Computed values

[PBE] PdNiSn2 [P-3m1]: formation energy per atom = -0.37 eV/atom
[PBEsol] 4H-silicon carbide [#186]: formation energy per atom = -0.27 eV/atom [measured: formation enthalpy = -66.6 kJ/mol (4H)]
[PET-OMat-S (machine-learned potential)] GeSc2SeTe3 [Imm2]: formation energy per atom = -0.89 eV/atom
[PET-OMAD-S (machine-learned potential)] Mg2AgZn [Fm-3m]: formation energy per atom = -0.16 eV/atom
[LDA] Na2H [#164]: formation energy per atom = -0.12 eV/atom
[PBEsol] HfMoTi2O8 [#65]: formation energy per atom = -2.85 eV/atom
[PET-OMat-S (machine-learned potential)] ZnBC [#187]: formation energy per atom = 0.27 eV/atom
[SevenNet-l3i5 (machine-learned potential)] BePbSeS [Pmm2]: formation energy per atom = -0.55 eV/atom
[PBE] RbLaIrO4 [#107]: formation energy per atom = -1.73 eV/atom
[PBE] Y2ScInN4 [#10] (remark: doubtful: it includes the strain energy of another functional's geometry): formation energy per atom = -1.21 eV/atom
[LDA] K3Sb2Cl9 [#150]: formation energy per atom = -1.52 eV/atom
[LAK] SnGe2Si5 [#160] (remark: doubtful: it includes the strain energy of another functional's geometry): formation energy per atom = 0.11 eV/atom